Calculated properties

formula & symmetry & system & theory & remark & result & lab value \\
\hline
CoAu3Cu2Sn6 & P-3m1 & - & DFT-PBE & - & electronic DOS in a window of about ±0.4 eV centered on the Fermi energy 0.442 states/eV per atom & - \\
double perovskite MgLa2TiO6 & - & - & vdW-DF2 & - & effective mass of electrons 2.34 m0 & - \\
rock salt magnesia & - & +3% axial strain in the [111] direction & B3LYP & - & calculated min. direct gap 6.334 eV & unstrained MgO (rock-salt, Fm-3m): band gap 7.8 eV (approximate) \\
ErCoGa5 & P4/mmm & - & DFT-PBE & - & electronic DOS in a window of about ±0.2 eV centered on the Fermi energy 0.842 states/eV per atom; electron spin polarization in an energy window around EF -63.30 %; maximum spin magnetic moment on a single atom 2.542 μB & - \\
Rb3CuO2 & R-3c & - & SevenNet-0 (machine-learned potential) & - & G_Hill 5.10 GPa; VRH Young's modulus 14.25 GPa; elastic stiffness coefficient c11 31.10 GPa; elastic stiffness coefficient c12 15.23 GPa; elastic stiffness coefficient c13 18.35 GPa; elastic stiffness coefficient c33 50.35 GPa & - \\
Cd4Se3Te & Cm & shear strain of +3.38% between the [010] and [100] directions & vdW-DF-cx & doubtful: the gap is so narrow that the bands may be inverted & effective mass of electrons 0.04 m0 & - \\
Cd3STe2 & I-4m2 & +2% (100) biaxial strain & DFT-HSE06 & - & calculated Eg 1.2 eV & - \\
HfZrTi2O8 & Pm & +1.6% biaxial strain in the (001) plane & DFT-PBE & - & orientationally averaged effective hole mass (harmonic average) 2.551 m0; strain energy per atom 2.663 meV/atom; mean in-plane stress (negative in compression) 1.474 GPa & - \\